Calculated properties

Q: What does HSE06 on r2SCAN geometries give for a Zn atom (bonded to 4 O; 3.15 Å from the defect) at interstitial H (charge +1; as a hydroxyl; nearest metals In at 2.5 Å, Zn at 2.6 Å, Zn at 2.8 Å, Ga at 2.9 Å and Zn at 3.2 Å) in amorphous InGaZnO4 of low density (5.53 g/cm³) (remark: such values missed their lab check; a learned potential made the glass)?
A: The ⁶⁷Zn NMR quadrupolar coupling parameter C_Q is 20.5 MHz.

Q: What does r2SCAN on PBEsol geometries give for randomly placed O atoms on C sites in WC (space group P-6m2) (2.9 per 100 lattice sites, or 6% of the C sites)?
A: The N(EF) is 0.082 states/(eV atom).

Q: What does ωB97M-V//PBE0-D3(BJ) give for the gas-phase reaction MoF6 + NH3 → MoF5(NH2) + HF (remark: not checked against measurements)?
A: The reaction enthalpy at 298 K is 30.5 kJ/mol, the G(products) − G(reactants) at 298 K and 1 bar is 27 kJ/mol, the G(products) − G(reactants) at 500 K and 1 bar is 25 kJ/mol and the G(products) − G(reactants) at 700 K and 1 bar is 22 kJ/mol.

Task: estimate the r2SCAN-D4/SMD//B3LYP-D4 result for the oxidation of the Si–Si bond in the silicon cluster model SiH2(OH)–SiH3 by aqueous peracetic acid (explicit solvation by 3 extra waters, 1 molar etchant, oxidation in more than one elementary step) (remark: this method missed its lab check; the change with temperature is unreliable).
Answer: log₁₀(k_TST/s⁻¹) per bond (80 °C, [etchant] = 1 M) 3.3

Task: estimate the DFT (r2SCAN) result for an O vacancy near the interface of orthorhombic Hf0.5Zr0.5O2(100) on amorphous SiO2 (5.7 Å into the amorphous SiO2 from interface 1, at a site bonded to 2 Si) (remark: one site in one model; includes a wider rearrangement of the stack; not converged with the cell's size; the same calculation in HSE06 missed its lab check).
Answer: Hubbard U of the defect level, U_eff, with q = +1 as the middle charge state -0.14 eV

Task: estimate the RPBE//rev-vdW-DF2 result for CH3C(CH2)NCCH2* → CH3C(CH2)N* + CH2C* on Si-terminated NiSi2(111).
Answer: energy barrier for the surface reaction from the adsorbed initial state 1.18 eV and TS energy vs. gas-phase reactant 0.00 eV

Task: estimate the HSE06 (partly with r2SCAN force constants) + T-matrix and Boltzmann transport result for Y incorporated on the Hf sublattice in monoclinic hafnium(IV) oxide (space group #14) (defects of charge -1 at 1×10²⁰ cm⁻³, no scattering by free electrons or holes, mean over crystal directions) (remark: the same calculation in r2SCAN missed its lab check on dopants that give free carriers; the defect's scattering is probably a little low; the host's anharmonic force constants fit less well than usual).
Answer: lattice thermal conductivity κL at 200 K 19.4 W m⁻¹ K⁻¹, lattice thermal conductivity κL at 400 K 9.10 W m⁻¹ K⁻¹ and lattice thermal conductivity κL at 600 K 6.16 W m⁻¹ K⁻¹

Q: What does hybrid DFT (HSE06) give for a missing Si atom paired with B incorporated on the Ge sublattice in zinc-blende Si0.5Ge0.5 (chemically ordered alloy, total spin moment of 2 μ_B in the -1 charge state and 1 μ_B in the -2 charge state) (remark: the spin is unsure; the pair isn't bound at some charges; such values missed their lab check)?
A: The relaxation energy in charge state -1, from the equilibrium geometry of charge state -2 is 0.17 eV, the Huang–Rhys factor in charge state -1, starting from the geometry of charge state -2 is 12, the effective vibrational energy ħΩ of the charge -1 state along the -1/-2 configuration coordinate is 14 meV, the relaxation energy in charge state -2, from the equilibrium geometry of charge state -1 is 0.15 eV, the Huang–Rhys factor in charge state -2, starting from the geometry of charge state -1 is 11 and the effective vibrational energy ħΩ of the charge -2 state along the -1/-2 configuration coordinate is 13 meV.

Task: estimate the r2SCAN on r2SCAN+rVV10 geometries result for a C atom (bonded to H and 2 C, and to Ta of the surface; C-C 1.40 to 1.43 Å, C-surface Ta 2.74 Å) of intact adsorbed aniline on structurally distorted (100)-oriented cubic TaN with a bare surface (adsorbed at an areal density of 0.65/nm²) (remark: the thin slab distorts; the surface is metastable, as it has a lower form).
Answer: ground-state Bader charge of C -0.26 e, QTAIM charge of C in the presence of the core hole, including the hole's charge -1.27 e and ΔN_Bader of the adsorbate (core-hole state minus ground state, overestimates charge transfer) 0.84

Task: estimate the transition-state theory on ωB97M-V//r2SCAN+rVV10 result for the reaction SiH3Me → SiH2Me* + H* (opening one of the surface's Si-Si bonds; SiH3Me = methylsilane) on Si(100)-(2×1):Cl with one Cl per dimer atom (lateral cell area 1.18 nm², under 10 Pa of gas) (remark: r2SCAN+rVV10 missed its lab check on sticking probabilities; a higher saddle may lie on the way; the product can fall back, so it assumes a further step that takes 1 s; with estimated vibrations).
Answer: log10 of the net turnover frequency in s⁻¹ at 150 °C, neglecting competing reactions -25.1, log10 of the net turnover frequency in s⁻¹ at 250 °C, neglecting competing reactions -20.2, log10 of the net turnover frequency in s⁻¹ at 350 °C, neglecting competing reactions -17.9 and log10 of the net turnover frequency in s⁻¹ at 450 °C, neglecting competing reactions -17.1

Q: What does ωB97M-V//ωB97X-D3(BJ) give for gaseous HCHO (name: formaldehyde)?
A: The vertical ionization energy is 10.84 eV and the AIE is 10.75 eV.

Task: estimate the RPBE//rev-vdW-DF2 result for the reaction Rh(acac)3(g) + Al(C2H5)3(g) → RhAl(s) + 3 CH3CHO(g) + 6 C2H4(g) + 3 CO(g) (acac: acetylacetonate) (remark: this method missed its lab check, putting depositions too far uphill).
Answer: ΔE_rxn (electronic) 4.08 eV, thermodynamic driving force as ΔG of reaction at 200 °C, each gas at 1 bar -4.35 eV, thermodynamic driving force as ΔG of reaction at 300 °C, each gas at 1 bar -5.93 eV and thermodynamic driving force as ΔG of reaction at 400 °C, each gas at 1 bar -7.48 eV